DFT results

formula, space group, system, functional, result, experiment
tetragonal ordered Hf0.4Zr0.6O2, I4/mmm, +0.75% biaxial strain parallel to (001), DFT (PBE), effective mass of electrons 0.93 m_0, -
orthorhombic La2ScHf, Pmm2, -, PET-OMat-S (machine-learned potential), G_H 22.04 GPa; aggregate Young's modulus Y (VRH) 56.00 GPa; Poisson's ratio ν_H in the Hill approximation 0.270; longitudinal acoustic velocity (polycrystalline average) 3.126 km s⁻¹; S-wave velocity of the polycrystalline material 1.754 km s⁻¹; θ_D from elastic constants 189.1 K, -
tetragonal zinc oxide, P42/mnm, -, DFT-LDA, calculated minimum direct band gap 0.674 eV, "ZnO (hexagonal, P63mc): band gap = 3.3 eV"
CdAs2, Pna21, -, DFT (PBE), lowest optical phonon frequency at Γ (imaginary shown as negative) 40.90 cm-1, -
trigonal ordered Sn0.75Si0.25, P3m1, -, DFT (PBE), formation enthalpy 0.13 eV per atom, -
monoclinic Sn3PtSe8, C2/m, -, rev-vdW-DF2, effective mass of electrons 0.34 m_0, -
tetragonal VSi5C6, P-4m2, at 10 gigapascals, DFT (PBE), average volume per atom 10.2 Å³ per atom, -
ZrSeTe, -, "freestanding sheet, -2% in-plane uniaxial strain perpendicular to the shortest lattice vector", WC, D(E) averaged from about 0.2 eV below to about 0.2 eV above E_F 0.297 states/eV per atom, -
trigonal MoReS3Se, P3m1, "(0001) plane strained biaxially by +1.5%, remaining dimensions unchanged", PBE+D3(BJ), mean nearest-neighbour distance 2.423 Å; shortest Mo–X distance (X in the first shell) 2.409 Å; maximum distance from Mo to its first-shell neighbors 2.411 Å, -
spinel MgTi2O4, -, at 2.5 gigapascals, RPBE, calculated band gap E_g 0.00 eV, -
tetragonal YBaCuFeO5, P4mm, -1.2% biaxial strain parallel to (001), DFT (PBEsol), D(E) averaged from about 0.2 eV below to about 0.2 eV above E_F 0.256 states/eV per atom; spin polarization around the Fermi energy -23.18 %; maximum atom-resolved spin moment 3.440 μ_B; strain energy per atom 4.250 meV/atom; mean in-plane stress σ_∥ (positive = tensile) -4.340 GPa, -
hexagonal hafnium nitride, P-6m2, -, DFT (PBEsol), crystal density 13.63 g/cm^3; mean nearest-neighbour distance 2.282 Å; a-axis lattice constant 3.066 Å; lattice parameter c 2.879 Å; min. NN distance for Hf 2.282 Å, HfN (Fm-3m): density = 14 g/cm³
rhombohedral Hf4ZrC4O, R3m, "+1.6% [1-100] uniaxial strain, lateral dimensions fixed", DFT (PBE), mean nearest-neighbour distance 2.288 Å; shortest Hf–X distance (X in the first shell) 2.235 Å; maximum distance from Hf to its first-shell neighbors 2.417 Å, -
hexagonal LaMn3Si2, P6/mmm, nonmagnetic calculation, WC, calculated band gap E_g 0.00 eV, -
trigonal Sb4GeTe7, -, -, DFT-LDA, average volume per atom 30.4 Å³ per atom, -
tetragonal ordered Rb0.6Na0.4Br, I4/mmm, +1.5% biaxial strain parallel to (001), RPBE, average volume per atom 41.8 Å³ per atom, -